compound  space group  system  method  result
tetragonal zinc antimonide ZnSb2  P4_32_12  Cd_Zn center, 1/8 substitution  GGA-PBEsol  substitution energy 0.13 eV
rhombohedral cadmium zinc telluride CdZn6Te7  R3m  -  GGA-PBEsol  bulk modulus 49 GPa